Mg₂RhIn in P4/mmm, No. 123 by r2SCAN -> optical absorption per unit volume of a small spherical particle in water between 400 and 700 nm 19 μm²/μm³, optical absorption per unit volume of a small spherical particle in water between 700 and 1350 nm 3.4 μm²/μm³
ZrV₄B₂ in Cmmm, No. 65 by r2SCAN -> optical absorption per unit volume of a small spherical particle in water between 400 and 700 nm 11 μm²/μm³, optical absorption per unit volume of a small spherical particle in water between 700 and 1350 nm 5.0 μm²/μm³
HfZr₆Zn₅ in Immm, No. 71 by r2SCAN -> optical absorption per unit volume of a small spherical particle in water between 400 and 700 nm 16 μm²/μm³, optical absorption per unit volume of a small spherical particle in water between 700 and 1350 nm 4.9 μm²/μm³
Sr₅Ga₉ in R-3m, No. 166 by r2SCAN -> optical absorption per unit volume of a small spherical particle in water between 400 and 700 nm 15 μm²/μm³, optical absorption per unit volume of a small spherical particle in water between 700 and 1350 nm 4.7 μm²/μm³
Fe₁₂CoGe₃ in Pm-3m, No. 221 by r2SCAN -> optical absorption per unit volume of a small spherical particle in water between 400 and 700 nm 16 μm²/μm³, optical absorption per unit volume of a small spherical particle in water between 700 and 1350 nm 6.1 μm²/μm³
CaAu₄Sn₅ in Immm, No. 71 by r2SCAN -> optical absorption per unit volume of a small spherical particle in water between 400 and 700 nm 18 μm²/μm³, optical absorption per unit volume of a small spherical particle in water between 700 and 1350 nm 4.5 μm²/μm³
YZnGe in P-6m2, No. 187 by r2SCAN -> optical absorption per unit volume of a small spherical particle in water between 400 and 700 nm 13 μm²/μm³, optical absorption per unit volume of a small spherical particle in water between 700 and 1350 nm 5.0 μm²/μm³
bcc Nb by r2SCAN -> optical absorption per unit volume of a small spherical particle in water between 400 and 700 nm 13 μm²/μm³, optical absorption per unit volume of a small spherical particle in water between 700 and 1350 nm 4.6 μm²/μm³